Calculated properties

At the HISS level, V_Ga near the Al$_2$O$_3$/(110)-oriented In$_{0.5}$Ga$_{0.5}$As interface (site 1.0 Å inside In$_{0.5}$Ga$_{0.5}$As from interface 1, where the upper (110) face of In$_{0.5}$Ga$_{0.5}$As meets Al$_2$O$_3$, with 3 As and 1 O nearest neighbours) (remark: one site in one model; the defect moves or rebonds away from this site; includes a wider rearrangement of the stack; not converged with the cell's size; the same calculation in HSE06 missed its lab check) shows an effective U for charge state +2 of -0.04 eV, an effective U for charge state +1 of 0.68 eV and an effective U for charge state 0 of -0.50 eV.
According to DFT (r2SCAN), an O vacancy near the interface of Al-doped HfO2/SiO2 on Si(001) (0.8 Å into the amorphous SiO2 from interface 2, the first interface of SiO2 with HfO2, total charge +1, reaction: among the atoms of Si-H-Si, a step that breaks Si-H, O-Si and Hf-O and forms Si-Si, O-Hf, O-Hf, O-H, O-Hf and O-Al) (remark: one path at one site in one model; a more direct path may be much lower; the products have a lower arrangement; the start differs between HSE06 and r2SCAN; only H's modes are counted; not checked against measurements) has a zero-point energy correction to the forward activation energy, with hydrogen of -0.072 eV, a ΔE$_{ZPE}$‡ (forward, D) of -0.051 eV, a zero-point vibrational energy correction to the reverse activation barrier, ordinary hydrogen (¹H) of -0.147 eV, a zero-point vibrational energy correction to the reverse activation barrier, deuterium isotope of -0.104 eV, a ZPE correction to ΔE$_{rxn}$ with ordinary hydrogen (protium) of 0.075 eV and a change in reaction energy due to zero-point energy, deuterated of 0.053 eV.
According to rev-vdW-DF2, BH2 adsorbed on Ru(10-15) precovered with 1.8 acac per nm² (1.69 nm² cell, acac: acetylacetonate) (remark: this method missed its lab check on clean surfaces; the clean surface's cell may differ in width) has a weakening of adsorption relative to the clean surface (positive if weaker) of -0.35 eV.
At the hybrid DFT (HSE06) level, a mercury-for-magnesium substitution (HgMg) in MgO (magnesia) (charge -1, spin 1/2, about Oh symmetry, nucleus: Mg with 6 O at 2.08 to 2.10 Å, 5.95 Å from the atom with the most spin, mean of 12 alike) (remark: the isotropic part lacks core polarization) shows a ²⁵Mg principal hyperfine coupling constant of smallest magnitude of -0.81 MHz, a principal value of A(²⁵Mg) with the second-largest magnitude of -0.81 MHz and a largest-magnitude principal value of the ²⁵Mg hyperfine tensor of -0.87 MHz.
According to ωB97X-D3(BJ), gaseous VO(OEt)3 (name: triethoxooxovanadium) has a Hirshfeld partial charge on vanadium of 0.60 e, a Hirshfeld (stockholder) charge of the terminal O directly attached to the central V of -0.31 e and a Hirshfeld charge of each OEt ligand of -0.10 e.
According to DD-PBE0 on r2SCAN geometries, an extra Fe atom in organosilicate low-k glass (SiCOH) with one methyl group bonded to each Si (averaged over the lowest-energy site in each cell) (remark: not checked against measurements; the glass is a bond-switching model) has a (+2/+1) double donor level above the valence band of 4.65 eV, a (+1/0) donor level above the valence band of 5.12 eV and a (0/-1) acceptor level above the valence band of 7.91 eV.
According to RPBE ΔSCF on r2SCAN+rVV10 geometries, a surface W atom (bonded to 10 W, and to C of the adsorbate; 0.1 Å above the adsorbate-free surface's top heavy atom; one of 2 alike) beside intact adsorbed CoCp(CO)2 on pristine W(110) (areal coverage of 0.88 per square nanometer) (remark: its lab check passed, but had no case like this; at best metastable, as a reacted form is lower) has a W 4f7/2 binding energy (referenced to the Fermi level, calibrated to one measured line) of 31.37 eV and a W 4f7/2 core-level shift with respect to the substrate line of -0.03 eV.
At the PBE0-D3(BJ)/SMD//B3LYP-D4 level, the aqueous reaction SiF$_3$(Ge(SiH$_3$)$_3$) + H$_2$O$_2$ → SiF$_3$(OGe(SiH$_3$)$_3$) + H$_2$O (purely implicit solvation in pure water, undissociated molecules at 1 M) (remark: checked against only a few measurements) shows a ΔG$_{rxn}$ at 25 °C of -423.2 kJ mol⁻¹.
At the r2SCAN+rVV10 on rev-vdW-DF2 geometries level, an ordered monolayer of the thiol C11H24OS (R-SH → RS* + ½ H2, R = 11-hydroxyundecyl) on pristine Al(111) (molecular coverage 4.84 nm⁻², 1 per periodic cell) (remark: this kind of calculation missed its lab check; such changes were mostly too negative; a thicker slab binds a little more weakly) shows a coating-induced work function change of -0.82 eV.
At the hybrid DFT (HSE06) level, C_Si near the 4H-SiC(1-100)/SiO$_2$ interface (z = 0.3 Å into a-SiO$_2$ (z = 0 at interface 1), bonding neighbors: 1 C, 3 O) (remark: one site in one model; involves a charge that breaks a bond of the interface's own; this method missed its lab check) shows an isotropic C-13 hyperfine coupling of the atom with the most spin at charge state -1 of 156.3 MHz.
According to r2SCAN + T-matrix, La on B's site in zinc-blende BP (space group F-43m) (charge +1, 1 unpaired electron, La relaxed off the site) (remark: not checked against measurements; leaves out scattering by the defect's spin or reorientation; rough, as its electronic state depends on the k-points; rough, as an atom is too loosely held to be harmonic) has a lowest resonant phonon-scattering frequency, sharp or broad, from the scattering phase shifts of 1.2 THz.
According to G0W0@ωB97X-D3(BJ)//ωB97X-D3(BJ), gaseous AlMe2(iPr-amd) (name: (N,N'-diisopropylacetamidinato)dimethylaluminium) (remark: not checked against measurements) has a binding energy of occupied level 8, counted from the highest, with levels of like energy grouped of 12.6 eV, a binding energy of occupied level 9, counted from the highest, with levels of like energy grouped of 12.9 eV, a binding energy of occupied level 10, counted from the highest, with levels of like energy grouped of 13.0 eV, a binding energy of occupied level 11, counted from the highest, with levels of like energy grouped of 13.1 eV, a binding energy of occupied level 12, counted from the highest, with levels of like energy grouped of 13.8 eV and a binding energy of occupied level 13, counted from the highest, with levels of like energy grouped of 14.4 eV.